Simulation summary

C16H10ZnN4S4 (C2) (+2% biaxial strain in the (010) plane) was studied in r²SCAN+D3(BJ), where its longest distance from H to its first shell of neighbours equals 1.083 Å and its strain normal to the (010) plane equals -1.891 %.

Nb₂Se₃ (P2₁/m) was studied in r2SCAN meta-GGA, where its shortest distance from Se to its first shell of neighbours equals 2.515 Å and its longest distance from Se to its first shell of neighbours equals 3.032 Å.